CCSD(T)-corrected RPA+rSE//r2SCAN+rVV10 run on HF on clean Si(100)-p(2×2) with buckled dimers, undissociated, 0.85 molecules/nm² (remark: not checked against measurements; at best metastable, as a reacted form is lower in r2SCAN+rVV10) finished: E_slab+ads − E_slab − E_ads,free = -0.24 eV
HSE06-D3//r2SCAN+rVV10 run on SiMe3(NMe2) adsorbed on bare monoclinic HfO2(-111), coverage 0.76 per nm², intact (remark: not checked against measurements) finished: E_slab+ads − E_slab − E_ads,free = -1.51 eV
ωB97M-V//r2SCAN+rVV10 run on ZrCl4 adsorbed on α-cristobalite SiO2(101) with 4.9 Si-CH3 per nm², coverage 0.61 per nm², intact (remark: not checked against measurements) finished: E_slab+ads − E_slab − E_ads,free = -0.36 eV
r2SCAN+rVV10 run on BCl3 adsorbed on Ge(100)-(2×1) with one OH and one H per dimer, all OH on the same side of the row, undissociated, 0.78 molecules/nm² (remark: not checked against measurements; at best metastable, as a reacted form is lower in r2SCAN+rVV10) finished: E_slab+ads − E_slab − E_ads,free = -1.45 eV
RPBE-D3//r2SCAN+rVV10 run on BCl3 adsorbed on diamond(100)-(2×1), with one H on each dimer atom, coverage 0.99 per nm², intact (remark: not checked against measurements) finished: E_slab+ads − E_slab − E_ads,free = -0.30 eV
rev-vdW-DF2 run on atomic N on Ru(0001)-(1×1)-H (H in fcc hollows), coverage of 0.99 × 10¹⁴ cm⁻² (remark: not checked against measurements; at best metastable, as a reacted form is lower in r2SCAN+rVV10; a bond of the surface opens) finished: E_slab+ads − E_slab − E_ads,free = -4.45 eV, adsorption energy relative to ½ N2 = 0.71 eV
rev-vdW-DF2//r2SCAN+rVV10 run on RuCp2 adsorbed on chlorinated rutile TiO2(110), with 2.6 terminal Cl and 2.6 bridging Cl per nm², coverage 0.87 per nm², intact (remark: not checked against measurements; the gap nearly closes, so it's sensitive to the cell and method; depends on the slab's thickness) finished: E_slab+ads − E_slab − E_ads,free = -0.79 eV
optB88-vdW//rev-vdW-DF2 run on Mo(CO)6 on O/Mo(110) at an O precoverage of 11.4 atoms/nm², simulation cell of 1.75 nm² in the surface plane (remark: the same calculation in rev-vdW-DF2 missed its lab check on clean surfaces; the layer rearranges into a higher form than its reference, and a lower one may exist; the layer has a lower arrangement that the search missed) finished: chemisorption or physisorption energy (negative if bound) = -1.01 eV, adsorption energy penalty vs. the clean surface (positive = weaker binding) = 3.39 eV
rev-vdW-DF2//r2SCAN+rVV10 run on H2O2 on fluorinated monoclinic ZrO2(-111) with 18.0 F/nm², undissociated, 0.75 molecules/nm² (remark: not checked against measurements; the surface is metastable, as it has a lower form; a bond of the surface opens) finished: E_slab+ads − E_slab − E_ads,free = -0.90 eV
ωB97M-V//r2SCAN+rVV10 run on FNO on the hydroxylated (0001) face of alpha-phase Al2O3 bearing 15.3 bridging OH nm⁻², undissociated, 0.73 molecules/nm² (remark: not checked against measurements) finished: E_slab+ads − E_slab − E_ads,free = -0.40 eV
rev-vdW-DF2 run on Al(C2H5)F2* on γ-TiAl(110) with Al termination (remark: this method missed its lab check) finished: chemisorption or physisorption energy (negative if bound) = -1.97 eV, formation energy relative to Al(s), CH4(g), HF(g) and H2(g) = -3.22 eV
RPBE-D3//r2SCAN+rVV10 run on atomic F adsorbed on fluorinated hexagonal La2O3(0001), with 15.0 F per nm², coverage of 0.83 × 10¹⁴ cm⁻² (remark: not checked against measurements; one of several forms of this termination; the surface is metastable, as it has a lower form; a bond of the surface opens) finished: E_slab+ads − E_slab − E_ads,free = -2.95 eV, adsorption energy relative to ½ F2 = -1.97 eV
r2SCAN+rVV10//rev-vdW-DF2 run on Al(CH3)3_ads on rhodium (211) (remark: the same calculation in rev-vdW-DF2 missed its lab check; some starts fell apart, so it may be short-lived; the slab's lower magnetic state isn't used) finished: chemisorption or physisorption energy (negative if bound) = -2.84 eV, energy of formation from Al(s), CH4(g) and H2(g) = -0.66 eV
vdW-DF2 run on MeCHO adsorbed on Co(0001), with a full layer of H in fcc hollows, undissociated, 1.19 molecules/nm² (remark: not checked against measurements; at best metastable, as a reacted form is lower in r2SCAN+rVV10) finished: E_slab+ads − E_slab − E_ads,free = -0.26 eV
r2SCAN+rVV10 run on benzaldehyde adsorbed on amorphous Si2N2O with 1.7 NH2, 3.4 OH and 3.4 NH per nm², undissociated, 0.85 molecules/nm² (remark: not checked against measurements; one small patch, and a learned potential made the glass; the surface is metastable, as it has a lower form) finished: E_slab+ads − E_slab − E_ads,free = -0.91 eV
r2SCAN+rVV10//rev-vdW-DF2 run on SiCl2I2 adsorbed on Si-terminated TaSi2(10-12) (remark: the same calculation in rev-vdW-DF2 missed its lab check) finished: chemisorption or physisorption energy (negative if bound) = -0.57 eV, reaction energy of formation from gaseous HCl, SiH4, HI and H2 = -3.56 eV
r2SCAN+rVV10 run on GaEt3 adsorbed on hydroxylated bixbyite Y2O3(111), with 3.1 bridging OH per nm², undissociated, 0.52 molecules/nm² (remark: not checked against measurements) finished: E_slab+ads − E_slab − E_ads,free = -2.09 eV
HSE06-D3//r2SCAN+rVV10 run on RuCp2 adsorbed on a free monolayer of h-BN, undissociated, 0.74 molecules/nm² (remark: not checked against measurements) finished: E_slab+ads − E_slab − E_ads,free = -0.51 eV
optB88-vdW//rev-vdW-DF2 run on SiF2I2 on the silicon-terminated PtSi(011) surface, Miller index referred to axes b < a < c (remark: the same calculation in rev-vdW-DF2 missed its lab check) finished: chemisorption or physisorption energy (negative if bound) = -0.61 eV, reaction energy of formation from gaseous HF, SiH4, HI and H2 = -4.50 eV
r2SCAN+rVV10//rev-vdW-DF2 run on surface-bound CH3Cl on silicon-terminated Mo3Si(110) (remark: the same calculation in rev-vdW-DF2 missed its lab check) finished: chemisorption or physisorption energy (negative if bound) = -0.57 eV, ΔEf (vs. CH4(g), HCl(g), H2(g)) = 0.37 eV
RPBE-D3//r2SCAN+rVV10 run on Pt(MeCp)Me3 adsorbed on β-Si3N4(0001) with 6.0 NH2 and 6.0 NH per nm², undissociated, 0.67 molecules/nm² (remark: not checked against measurements) finished: E_slab+ads − E_slab − E_ads,free = -0.65 eV
HSE06-D3//r2SCAN+rVV10 run on ZnEt2 adsorbed on Si0.5Ge0.5(100)-(2×1), with one H on each dimer atom, undissociated, 0.82 molecules/nm² (remark: not checked against measurements; one random arrangement of the alloy; at best metastable, as a reacted form is lower in r2SCAN+rVV10) finished: E_slab+ads − E_slab − E_ads,free = -0.67 eV
rev-vdW-DF2//r2SCAN+rVV10 run on EtSH adsorbed on fluorinated bixbyite In2O3(111), with 3.4 bridging F per nm², undissociated, 0.56 molecules/nm² (remark: not checked against measurements) finished: E_slab+ads − E_slab − E_ads,free = -1.04 eV
optB88-vdW//rev-vdW-DF2 run on c-C(CH2CH3)CH2CH2CH2CH on CoAl(110) with mixed Al/Co termination (remark: the same calculation in rev-vdW-DF2 missed its lab check) finished: chemisorption or physisorption energy (negative if bound) = -1.02 eV, ΔE_form (ref. CH4(g) and H2(g)) = 4.86 eV